PET-OMAD-S (machine-learned potential) gives AuHgS (Cmcm, No. 63) (remark: doubtful: it relaxed to a cell whose proportions differ from the given one's by over 8%) a lowest ω<sub>opt</sub>(Γ) (< 0 if imaginary) of -96.71 cm-1.
PET-OMat-S (machine-learned potential) gives La<sub>4</sub>Os<sub>4</sub>AlGa (C2, No. 5) a lowest ω<sub>opt</sub>(Γ) (< 0 if imaginary) of 57.15 cm-1.
PET-OMAD-S (machine-learned potential) gives Hf<sub>2</sub>HgC (Cmcm, No. 63) a lowest ω<sub>opt</sub>(Γ) (< 0 if imaginary) of 49.29 cm-1.
PBEsol gives AuAg<sub>4</sub> (I4/mmm, No. 139) a lowest ω<sub>opt</sub>(Γ) (< 0 if imaginary) of 57.02 cm-1.
PET-OMat-S (machine-learned potential) predicts that MnFe<sub>2</sub>PtNi<sub>2</sub> (P2/m, No. 10) has a lowest ω<sub>opt</sub>(Γ) (< 0 if imaginary) of 78.32 cm-1.
PBEsol predicts that Lu2ScInN (P4/mmm) has a lowest ω<sub>opt</sub>(Γ) (< 0 if imaginary) of 109.0 cm-1.
MACE-MPA-0+D3(BJ) (machine-learned potential) predicts that C<sub>4</sub>Cl<sub>3</sub>CoO<sub>4</sub>Sn (R3, No. 146) has a lowest ω<sub>opt</sub>(Γ) (< 0 if imaginary) of 27.66 cm-1.
BEEF-vdW gives Sr<sub>2</sub>SI<sub>2</sub> (R-3m, No. 166) a lowest ω<sub>opt</sub>(Γ) (< 0 if imaginary) of 41.73 cm-1.
PET-OMat-S (machine-learned potential) gives Ag<sub>2</sub>PbSiO<sub>4</sub> (P-6m2, No. 187) a lowest ω<sub>opt</sub>(Γ) (< 0 if imaginary) of -303.8 cm-1.
SevenNet-l3i5 (machine-learned potential) gives Ca<sub>6</sub>SnSiO<sub>2</sub> (P4/mmm, No. 123) a lowest ω<sub>opt</sub>(Γ) (< 0 if imaginary) of 54.45 cm-1.
PET-OMat-S (machine-learned potential) predicts that ZrTa<sub>2</sub>Fe<sub>3</sub> (P4/mmm, No. 123) has a lowest ω<sub>opt</sub>(Γ) (< 0 if imaginary) of 67.12 cm-1.
SevenNet-0 (machine-learned potential) predicts that Rh5Pt (Cmmm) has a lowest ω<sub>opt</sub>(Γ) (< 0 if imaginary) of 83.49 cm-1.
r2SCAN+D3(BJ) predicts that C24H12 (P21/c) (at 3 GPa) has a lowest ω<sub>opt</sub>(Γ) (< 0 if imaginary) of 55.57 cm-1.
r2SCAN predicts that Na2LiCoH6 (P-3m1) has a lowest ω<sub>opt</sub>(Γ) (< 0 if imaginary) of 144.3 cm-1.
EAM (force field) predicts that Fe6PtNi2 (P-3m1) has a lowest ω<sub>opt</sub>(Γ) (< 0 if imaginary) of 30.47 cm-1.
PBEsol gives Lu (P63/mmc) a lowest ω<sub>opt</sub>(Γ) (< 0 if imaginary) of 72.51 cm-1.
PBEsol gives BaAl<sub>2</sub>HfO<sub>6</sub> (R32, No. 155) a lowest ω<sub>opt</sub>(Γ) (< 0 if imaginary) of -238.5 cm-1.
MACE-MPA-0 (machine-learned potential) gives Ru<sub>2</sub>Cu<sub>7</sub> (Immm, No. 71) a lowest ω<sub>opt</sub>(Γ) (< 0 if imaginary) of 47.55 cm-1.
HSE06+D3(BJ) predicts that C9H5F3MoO3 (P1) (at 4 GPa) has a lowest ω<sub>opt</sub>(Γ) (< 0 if imaginary) of 55.64 cm-1.
MACE-MPA-0 (machine-learned potential) predicts that IrPtCo3Al5 (P4mm) has a lowest ω<sub>opt</sub>(Γ) (< 0 if imaginary) of 56.29 cm-1.
PBEsol gives SnMg<sub>2</sub>F<sub>6</sub> (P-62m, No. 189) (+1% uniaxial strain along [0001], other dimensions held) a lowest ω<sub>opt</sub>(Γ) (< 0 if imaginary) of 63.20 cm-1, a one-third of the trace of the high-frequency dielectric tensor of 2.575, a direction-averaged n(0) of 1.605 and an optical birefringence (extraordinary minus ordinary) of 0.028.
PET-MAD-S 1.6 (machine-learned potential) gives B<sub>4</sub>NP<sub>2</sub>As (P3m1, No. 156) a lowest ω<sub>opt</sub>(Γ) (< 0 if imaginary) of 137.0 cm-1.
PET-MAD-S 1.6 (machine-learned potential) gives Pd<sub>2</sub>CuSn<sub>4</sub> (R-3m, No. 166) a lowest ω<sub>opt</sub>(Γ) (< 0 if imaginary) of 56.85 cm-1.
MACE-MPA-0 (machine-learned potential) gives Nb7Ru (Im-3m) a lowest ω<sub>opt</sub>(Γ) (< 0 if imaginary) of 96.49 cm-1.
r2SCAN+D3(BJ) predicts that C<sub>34</sub>H<sub>20</sub>F<sub>4</sub>O<sub>2</sub> (P-1, No. 2) (at 1.5 GPa) has a lowest ω<sub>opt</sub>(Γ) (< 0 if imaginary) of 64.22 cm-1.
EAM (force field) predicts that Cu<sub>2</sub>FeAl (Fm-3m, No. 225) (remark: not the ground state) has a lowest ω<sub>opt</sub>(Γ) (< 0 if imaginary) of 167.3 cm-1.
PBEsol predicts that Sc<sub>2</sub>ZrNiCu<sub>2</sub>Al<sub>3</sub> (Amm2, No. 38) has a lowest ω<sub>opt</sub>(Γ) (< 0 if imaginary) of 146.1 cm-1.
PBEsol gives Zr<sub>4</sub>Ti<sub>2</sub>VBi (Amm2, No. 38) a lowest ω<sub>opt</sub>(Γ) (< 0 if imaginary) of 65.19 cm-1.
MACE-MPA-0 (machine-learned potential) gives RbInHf<sub>2</sub>O<sub>6</sub> (P4/mmm, No. 123) a lowest ω<sub>opt</sub>(Γ) (< 0 if imaginary) of -51.43 cm-1.
PBEsol gives In<sub>2</sub>AlP<sub>2</sub>As (I4/mmm, No. 139) a lowest ω<sub>opt</sub>(Γ) (< 0 if imaginary) of 38.88 cm-1.
SevenNet-l3i5 (machine-learned potential) predicts that V<sub>4</sub>Ga<sub>2</sub>GeC (P-3m1, No. 164) has a lowest ω<sub>opt</sub>(Γ) (< 0 if imaginary) of 55.71 cm-1.
PBEsol gives LuSc2ZnN (P4/mmm) a lowest ω<sub>opt</sub>(Γ) (< 0 if imaginary) of 109.0 cm-1.